Calculated properties

- RbLiGa2S4 in I-4: GAM formation enthalpy -0.85 eV/atom
- tetragonal BeGeMgTe$_{4}$ in I$\bar{4}$: WC formation enthalpy -0.31 eV/atom
- orthorhombic AsAuRb$_{2}$ in Cmcm: r²SCAN+rVV10 formation enthalpy -0.59 eV/atom
- WNbSiGe in Pmm2: DFT (LDA) (remark: doubtful: it includes the strain energy of another functional's geometry) formation enthalpy -0.13 eV/atom
- MgPtPd2 in P4/mmm: DFT (LDA) formation enthalpy -0.52 eV/atom
- hexagonal BrCl$_{2}$K in P6$_{3}$/mmc: r²SCAN+D3(BJ) formation enthalpy -1.27 eV/atom
- tetragonal Al$_{4}$As$_{4}$GaP in I$\bar{4}$m2: PET-OMat-S (machine-learned potential) formation enthalpy -0.48 eV/atom
- orthorhombic Al$_{3}$Ni$_{5}$ in Cmmm: hybrid DFT (HSE06) (remark: doubtful: it includes the strain energy of another functional's geometry) formation enthalpy -0.53 eV/atom
- orthorhombic S$_{2}$Sc$_{2}$Se in Fdd2: DFT (r2SCAN) formation enthalpy -2.14 eV/atom
- orthorhombic InPdSrZn$_{2}$ in Imm2: DFT (LDA) (remark: doubtful: it includes the strain energy of another functional's geometry) formation enthalpy -0.40 eV/atom
- Sr5Ga in P4/mmm: AM05 formation enthalpy -0.10 eV/atom
- cubic Ba$_{2}$NbO$_{6}$Zr in Fm$\bar{3}$m: DFT (r2SCAN) formation enthalpy -3.34 eV/atom
- monoclinic AuO$_{2}$Sr in C2/m: DFT (LDA) formation enthalpy -1.81 eV/atom
- monoclinic S$_{4}$SnV in P2/m: vdW-DF-C09 formation enthalpy -0.80 eV/atom
- cubic BaO$_{6}$SrTaTl in F$\bar{4}$3m: hybrid DFT (HSE06) formation enthalpy -2.44 eV/atom
- MoRu3Co2 in P-6m2: AM05 formation enthalpy 0.15 eV/atom
- orthorhombic Si$_{3}$Y$_{2}$ in Imm2: optB88-vdW formation enthalpy -0.63 eV/atom
- Mg2PdNi in P4/mmm: hybrid DFT (HSE06) formation enthalpy -0.50 eV/atom
- trigonal HgPbS$_{2}$ in P3m1: DFT-PBEsol formation enthalpy -0.25 eV/atom
- monoclinic antimony tritelluride (Sb$_{2}$Te$_{3}$) in P2$_{1}$/m: hybrid DFT (HSE06) formation enthalpy -0.10 eV/atom; vs lab value: Sb2Te3 (rhombohedral, R-3m): formation enthalpy -56.5 kJ/mol (298 K)
- Rb2O in R-3m: DFT-PBEsol formation enthalpy -0.98 eV/atom; vs lab value: Rb2O (antifluorite, Fm-3m): formation enthalpy -330 kJ/mol (298 K)
- tetragonal AuBa$_{2}$NaO$_{4}$ in P4/mmm: SevenNet-l3i5 (machine-learned potential) formation enthalpy -1.75 eV/atom
- hexagonal AlMg$_{2}$Pd in P6$_{3}$/mmc: PET-OMat-S (machine-learned potential) formation enthalpy -0.50 eV/atom
- orthorhombic CaCu$_{2}$O$_{3}$ in Pmmn: MACE-MPA-0 (machine-learned potential) formation enthalpy -1.50 eV/atom